DFT results

| compound | system | method | remark | result |
|---|---|---|---|---|
| low-density amorphous structure of InGaZnO4 at 5.53 grams per cubic centimetre | O atom (bonded to 4 Zn; to 5 Zn without the defect; 3.62 Å from the defect) at an O vacancy (charge +2; the missing O was bonded to 1 In, 2 Ga and 1 Zn; nearest metals In at 2.4 Å, Ga at 2.5 Å, Zn at 2.5 Å, Ga at 2.7 Å and Ga at 3.3 Å) | HSE06 on r²SCAN geometries | such values missed their lab check; a learned potential made the glass | ¹⁷O C_Q 1.74 MHz |
| polar orthorhombic (Pca21) HfO2 with Ba on 3.12% of the cation sites and compensating vacancies on 1.56% of the O sites | (111) film at -3% biaxial strain, one quasi-random Hf31BaO63 cell, single domain, axis 1 the long one and 3 along the polarization as counted from fluorite | r²SCAN+rVV10 | - | frozen-ion piezoelectric stress coefficient e33 0.57 C m⁻²; internal-strain contribution to the piezoelectric constant e33 -2.88 C m⁻²; C33 at fixed internal atomic coordinates 472 GPa |
| pristine TiN(100) | reaction MoOF4 → MoOF3* + F* at a full inhibitor layer of aniline (bound by aniline → C6H6N* + ½ H2; 4.5 per nm²), 1.78 nm² cell, gas at 10 Pa | transition-state theory on rev-vdW-DF2//r²SCAN+rVV10 | not checked against measurements; from a constrained structure, not a true saddle; the adsorbed precursor is ionized, so this holds only at about one per cell; the inhibitors move aside, over an unknown barrier; the top may be a constrained point on the way into the layer; with estimated vibrations | Arrhenius parameter Ea for the rate constant from the adsorbed state at 400 °C 1.47 eV; base-10 logarithm of the unimolecular rate constant from the adsorbed state in s⁻¹ at 400 °C 1.2 |
| elementary step N(CH3)2* + * → CH3NCH2* + H* on Mo3Si(110) with Si termination | - | r²SCAN+rVV10//rev-vdW-DF2 | the same calculation in rev-vdW-DF2 missed its lab check | reaction barrier measured from the adsorbed reactant 1.01 eV |
| a 4-atom Ir cluster on Rh(111) | unreacted with the surface | PBEsol | the same calculation in r2SCAN+rVV10 missed its lab check | energy of the heaped or upright form less the flat-lying form 0.76 eV |
| Ge-substituted Pca2₁ Hf0.5Zr0.5O2, 6.25% of cation sites | (001) film at 0% biaxial strain, one quasi-random Hf15Zr15Ge2O64 cell, uniform polarization reversal with oxygen crossing the cation planes, through Pbcm | r²SCAN+rVV10 | this method missed its lab check; real films switch at far lower fields | Ec (intrinsic, max. path slope, forward) 18.6 MV/cm; Ec,int from the path's maximum slope, backward direction 18.5 MV/cm |
| process MoCl3(NH2)(g) + e⁻ → MoCl2(NH2)(g) + Cl⁺(g) + 2e⁻ | - | ωB97M-V//ωB97X-D3(BJ) | not checked against measurements | Eth (thermochemical, 0 K) 16.30 eV |
| antipolar orthorhombic (Pbca) HfO2 doped with 6.25 cat.% Si | clamped to the polar phase's (111) plane at 0% biaxial strain, in its own lowest orientation, one quasi-random Hf30Si2O64 cell | HSE06 on r²SCAN+rVV10 geometries | not checked against measurements | calculated band gap (counting any defect levels) 5.5 eV |